Calculated properties

Task: estimate the r2SCAN result for interstitial Co in HfZrO4 (space group P21) (an ordered alloy) (remark: this charge state isn't settled).
Answer: distance between Co and its nearest neighbor O in the +5 charge state 1.82 Å, distance between Co and its nearest neighbor O in the +4 charge state 1.82 Å and distance between Co and its nearest neighbor O in the +2 charge state 1.86 Å